Calculated properties

1. La<sub>6</sub>Pt<sub>2</sub>Se<sub>3</sub>S (space group C2/m, monoclinic): r2SCAN+rVV10 density of states at the Fermi level with spin-orbit coupling 0.69 per eV per atom
2. BaSn<sub>4</sub> (space group I4/mmm, tetragonal): r2SCAN density of states at the Fermi level with spin-orbit coupling 0.43 per eV per atom
3. Lu<sub>3</sub>Tl<sub>5</sub> (space group Cmcm, orthorhombic): r2SCAN density of states at the Fermi level with spin-orbit coupling 0.49 per eV per atom
4. Sc2SnS (space group R-3m): r2SCAN density of states at the Fermi level with spin-orbit coupling 0.60 per eV per atom
5. BaMg<sub>2</sub>AgAu<sub>4</sub> (space group R-3m, rhombohedral): r2SCAN density of states at the Fermi level with spin-orbit coupling 0.28 per eV per atom
6. LaIrAl (space group Pnma, orthorhombic): r2SCAN density of states at the Fermi level with spin-orbit coupling 0.61 per eV per atom, binding energy per atom relative to free atoms (SOC included) 5.49 eV/atom
7. Cu<sub>3</sub>I<sub>4</sub> (space group P-43m, cubic): r2SCAN+rVV10 density of states at the Fermi level with spin-orbit coupling 0.57 per eV per atom
8. Ca<sub>4</sub>PuZr<sub>3</sub>N<sub>8</sub> (space group R-3m, rhombohedral): r2SCAN density of states at the Fermi level with spin-orbit coupling 0.011 per eV per atom